DFT results

Task: estimate the PBEsol ΔSCF on r2SCAN+rVV10 geometries result for an N atom (bonded to 2 H and N, and to Al of the surface; donating an H bond to N; one of 2 alike) of intact adsorbed N2H4 on pristine AlN(10-10) (coverage 1.08 per nm²) (remark: not checked against measurements).
Answer: N 1s binding energy shift relative to N bonded to 2 H and N in gas-phase N2H4 0.51 eV

Task: estimate the r2SCAN ΔSCF on r2SCAN+rVV10 geometries result for an N atom (in C2H6N; bonded to 2 C, and to Al of the surface) of reacted Sn(NMe2)4 (split into C6H18N3Sn (on Al) and C2H6N (on Al)) on bare Al(111) (coverage 0.91 per nm²) (remark: not checked against measurements; other products may be lower).
Answer: Fermi-referenced nitrogen 1s binding energy plus the adsorbate-free surface's work function, minus the 1s binding energy of nitrogen bonded to 2 C and Sn in gaseous Sn(NMe2)4 -1.79 eV, N 1s core-level shift excluding final-state screening (vs. N coordinated to 2 C and one Sn in Sn(NMe2)4 gas, adsorbate-free substrate work function added) 0.14 eV and final-state (screening) part of the N 1s shift (relative to N bonded to 2 C and Sn in gaseous Sn(NMe2)4, after adding the adsorbate-free surface's work function) -1.93 eV

Q: What does PBEsol ΔSCF on HSE06 geometries give for an N atom (bonded to 1 Al at 1.90 Å and 3 Ga at 1.95 to 1.97 Å; 3.9 Å from the defect's centre; 5.9 Å into the Al0.25Ga0.75N from the interface at the N face (000-1) of Al0.25Ga0.75N) at interstitial H (charge -1; 4.5 Å into the Al0.25Ga0.75N from the interface at the N face (000-1) of Al0.25Ga0.75N) in a stack of SiO2 on the polar planes of Al0.25Ga0.75N (remark: atoms' shifts narrowly missed their lab check; one small model of the interface)?
A: The EB(N 1s) − ⟨EB⟩(N 1s inside defect-free Al0.25Ga0.75N) is -0.27 eV, the initial-state contribution to the N 1s core-level shift relative to the mean line position inside defect-free Al0.25Ga0.75N is -0.27 eV and the total N 1s BE shift minus its initial-state part (ref. mean line inside defect-free Al0.25Ga0.75N) is 0.00 eV.

Task: estimate the r2SCAN ΔSCF result for C on B's site next to Mg on B's site in h-BN [P63/mmc] (at the measured lattice, charge 0, atom: N with 1 C at 1.30 Å, 1 B at 1.44 Å and 1 Mg at 1.94 Å, 1.3 Å from the defect) (remark: such values missed their lab check).
Answer: N 1s binding energy shift with respect to the pristine bulk -0.45 eV, initial-state N 1s binding-energy shift with respect to the pristine crystal -0.36 eV and ΔEB(N 1s) due to final-state effects (vs. the pristine host) -0.09 eV

Q: What does PBEsol ΔSCF on r2SCAN+rVV10 geometries give for an N atom (bonded to 2 C, and to Si of the surface) of intact adsorbed pyridine on Si(111), with one F on each top Si atom (coverage 0.87 per nm²) (remark: not checked against measurements; an idealized termination)?
A: The N 1s core-level shift vs. N bonded to 2 C in gas-phase pyridine is 2.30 eV.

Q: What does PBEsol ΔSCF on r2SCAN geometries give for N on O's site next to Ta on Zr's site in monoclinic ZrO2 [P21/c] (charge 0, on the O site with 4 Zr at 2.15 to 2.27 Å, atom: N with 1 Ta at 1.98 Å, 3 Zr at 2.18 to 2.29 Å and 1 O at 2.57 Å, part of the defect) (remark: such values missed their lab check)?
A: The N 1s XPS chemical shift vs. N on the O site (q = -1) is 0.50 eV.

Q: What does PBEsol ΔSCF on r2SCAN+rVV10 geometries give for an N atom (in C2H6N; bonded to 2 C, and to 2 Pt of the surface) of the adsorbed product of the step Ti(NMe2)4 → Ti(NMe2)3* + NMe2* on adsorbate-free Pt(111) (coverage 0.94 per nm²) (remark: not checked against measurements; the program warned about the relaxation's electronic state; the product may have lower forms)?
A: The N 1s BE shift vs. N bonded to 2 C and Ti in Ti(NMe2)4(g) (adsorbate-free surface WF added) is 1.56 eV.

Task: estimate the HSE06 ΔSCF on r2SCAN+rVV10 geometries result for an N atom (in C6H6N; bonded to H and C, and to C of the surface; accepting an H bond from O, donating an H bond to O) of reacted aniline (split into C7H9N (with CH3 from the slab, with no bond to the surface) and H (on O)) on OCH3-terminated α-cristobalite SiO2(101) (4.9 OCH3/nm²) (coverage 0.61 per nm²) (remark: not checked against measurements; other products may be lower).
Answer: N 1s binding energy shift relative to N bonded to 2 H and C in gas-phase aniline -1.29 eV

Task: estimate the r2SCAN ΔSCF on r2SCAN+rVV10 geometries result for an N atom (in C2H6N; bonded to 2 C, and to Ge of the surface) of the adsorbed product of the step Sn(NMe2)4 → Sn(NMe2)3* + NMe2* on bare Ge(100) slab with p(2×2) dimer buckling (coverage 0.78 per nm²) (remark: not checked against measurements; the product may have lower forms).
Answer: N 1s XPS peak shift in binding energy, referenced to the N site bonded to 2 C and Sn in the gas-phase TDMASn precursor -0.72 eV, N 1s BE shift (initial-state only, vs. N bound to 2 C and Sn in TDMASn gas) 0.98 eV and ΔBE_FS(N 1s) vs. N bonded to 2 C and Sn in gas-phase Sn(N(CH3)2)4 -1.70 eV

Task: estimate the PBEsol ΔSCF on r2SCAN+rVV10 geometries result for an N atom (bonded to 2 C and Hf; one of 2 alike) of intact adsorbed Hf(NMe2)4 on bare monoclinic HfO2(001) (coverage 0.95 per nm²) (remark: not checked against measurements; the surface is metastable, as it has a lower form; partly dissociated, with a bond stretched by over 18%; includes a rearrangement of the slab).
Answer: ΔEB(N 1s) vs. N bonded to 2 C and 1 Hf in Hf(NMe2)4(g) -0.16 eV

Task: estimate the HSE06 ΔSCF on r2SCAN geometries result for Cd on Ga's site next to F on N's site in wurtzite GaN [P63mc] (charge +1, atom: N with 3 Ga at 1.89 to 1.92 Å and 1 Cd at 2.13 Å, 2.1 Å from the defect) (remark: such values missed their lab check).
Answer: N 1s binding energy shift with respect to the pristine bulk -0.20 eV

Q: What does r2SCAN ΔSCF on r2SCAN+rVV10 geometries give for an N atom (in C6H15InN; bonded to 3 C; accepting an H bond from O) of the adsorbed product of the step O-H* + InMe2(dmp) → O-InMe(dmp)* + CH4 (dmp = 3-dimethylaminopropyl) on ZnO(0001) (wurtzite, hydroxylated, 5.6 bridging OH/nm²) (coverage 0.92 per nm²) (remark: not checked against measurements; the slab has an unscreened polarization field; the product may have lower forms)?
A: The core-level N 1s binding-energy shift (relative to N bonded to 3 C and In in gaseous InMe2(dmp)) is -2.36 eV, the initial-state part of the N 1s shift (relative to N bonded to 3 C and In in gaseous InMe2(dmp)) is -1.57 eV and the final-state (screening) part of the N 1s shift (relative to N bonded to 3 C and In in gaseous InMe2(dmp)) is -0.79 eV.